Computed values

* a Si vacancy near the interface of SiO2 on Si0.75Ge0.25(110) strained to Si, 2.9 Å into the Si0.75Ge0.25 from interface 1: TASK (remark: one site in one model; includes a wider rearrangement of the stack; its rebonding leaves an atom further out short of a bond; the same calculation in HSE06 missed its lab check) ε(0/-2) − E_VBM, Si₀.₇₅Ge₀.₂₅ 0.57 eV
* Ti on Si's site near the interface of HfO2/SiO2 on Si0.75Ge0.25(001) strained to Si, 3.2 Å into the Si0.75Ge0.25 from interface 1, the upper (001) face of Si0.75Ge0.25 against SiO2: r²SCAN (remark: one site in one model) ε(0/-1) − E_VBM, Si₀.₇₅Ge₀.₂₅ 0.41 eV